{"compound": "Zr4RhFe", "space_group": "I422", "method": "DFT-r2SCAN", "ΔH_f [eV/atom]": -0.28}
{"compound": "cubic PtAg3", "space_group": "Pm-3m, #221", "method": "AM05", "remark": "doubtful: it includes the strain energy of another functional's geometry", "ΔH_f [eV/atom]": 0.03}
{"compound": "trigonal Ni4BC", "space_group": "P-3m1, #164", "system": "2/2 superlattice", "method": "DFT-PBEsol", "ΔH_f [eV/atom]": 0.04}
{"compound": "VW2Si3C6", "space_group": "P3m1", "method": "SCAN", "remark": "doubtful: it includes the strain energy of another functional's geometry", "ΔH_f [eV/atom]": 0.18}
{"compound": "tetragonal Y3PSbAs", "space_group": "P4/mmm, #123", "system": "1/1 superlattice", "method": "DFT-PBEsol", "ΔH_f [eV/atom]": -1.43}
{"compound": "orthorhombic Zr2Co2Pd", "space_group": "Immm, #71", "method": "DFT-PBEsol", "ΔH_f [eV/atom]": -0.43}
{"compound": "monoclinic Ca2HfTiSb4", "space_group": "P2_1/m, #11", "system": "2/2 superlattice", "method": "DFT-r2SCAN", "ΔH_f [eV/atom]": -0.85}
{"compound": "tetragonal ordered Pd2Ge0.5Si0.5", "space_group": "P4/mmm, #123", "method": "DFT-r2SCAN", "ΔH_f [eV/atom]": -0.54}